DFT results

formula	symmetry	system	functional	remark	photoluminescence linewidth at 300 K for recombination of a conduction-band electron with the defect in charge state -1 [eV]
HfO2	Pca21	Cd on Hf's site	r2SCAN with HSE06 band edges	further charges may be stable	0.62